We ran SevenNet-l3i5 (machine-learned potential) on CaYAgS$_{3}$ (#12) (remark: without LO-TO splitting) and found that its top zone-centre optical mode is 292 cm⁻¹.
We ran PBEsol on W$_{2}$IrCu (#139) (remark: without LO-TO splitting) and found that its top zone-centre optical mode is 218 cm⁻¹.
We ran PBEsol on Ir$_{2}$Cd$_{3}$ (#164) (remark: without LO-TO splitting) and found that its top zone-centre optical mode is 223 cm⁻¹.
When TaWSe$_{3}$S (#6) (+1.5% biaxial strain in the (001) plane, other dimensions held) is calculated with r2SCAN+D3(BJ) (remark: without LO-TO splitting), the top zone-centre optical mode is 360 cm⁻¹.
We ran LDA on LuAl (Pm-3m) (remark: without LO-TO splitting) and found that its top zone-centre optical mode is 246 cm⁻¹.
We ran BEEF-vdW on CsAgTe (P4/nmm) (remark: without LO-TO splitting) and found that its top zone-centre optical mode is 90 cm⁻¹.
We ran r2SCAN on ordered Mg$_{0.25}$Cd$_{0.25}$Zn$_{0.5}$Se$_{0.5}$S$_{0.5}$ (#5) (remark: without LO-TO splitting) and found that its top zone-centre optical mode is 354 cm⁻¹.
When Fr2BaSrF6 (Fm-3m) is calculated with HISS (remark: without LO-TO splitting), the top zone-centre optical mode is 428 cm⁻¹.
When A15 Cr$_{3}$Si (-3.6% biaxial strain in the (001) plane) is calculated with HSE06 (remark: without LO-TO splitting), the top zone-centre optical mode is 508 cm⁻¹.
We ran r2SCAN+D3(BJ)-ATM on FrInSe$_{2}$ (#166) (remark: without LO-TO splitting) and found that its top zone-centre optical mode is 182 cm⁻¹.
We ran r2SCAN on fct CoPt (-1.2% uniaxial strain along [110]) (remark: without LO-TO splitting) and found that its top zone-centre optical mode is 209 cm⁻¹.
When tetragonal Pt$_{2}$Si (+1.2% biaxial strain in the (100) plane) is calculated with PBEsol (remark: without LO-TO splitting), the top zone-centre optical mode is 334 cm⁻¹.